DFT results

| Compound | System | Functional | Remark | E_vac − E_CBM [eV] |
|---|---|---|---|---|
| CdPbO2 | two-dimensional (2D) nanosheet, biaxial in-plane strain ε = -1% | HSE03 | doubtful | 2.36 |
| SnBrI | two-dimensional (2D) nanosheet, at the lattice parameters of PbBrI | PBEsol | doubtful | 4.29 |
| aluminum nitride | two-dimensional (2D) nanosheet | r2SCAN+D4 | - | 2.08 |
| PbPTe3 | sheet | BLYP | - | 4.16 |
| ordered MgI1.25Br0.75 | two-dimensional (2D) nanosheet, biaxial in-plane strain ε = +3% | HSE06@PBE | - | 2.63 |
| ordered WSe1.5Te0.5 | two-dimensional (2D) nanosheet | HSE06 | doubtful | 3.26 |
| tungsten ditelluride | two-dimensional (2D) nanosheet | r2SCAN+rVV10 | - | 3.72 |
| CuGaBr4 | two-dimensional (2D) nanosheet | HSE06 | - | 4.37 |